compound & space group & method & calculated band gap [eV] & measured \\
\hline
copper(I) azide & I41/amd, tetragonal & HSE06 & 2.04 & CuN3 (I41/a): band gap = 4.17 eV \\